Computed values

We ran r²SCAN on Nb diffusion along the (11-22)[1-100] symmetric tilt grain boundary in hcp Ru (remark: this method missed its lab check) and found that its segregation energy referenced to the solute's lowest-energy site in bulk Ru (negative values favor segregation) is -0.35 eV.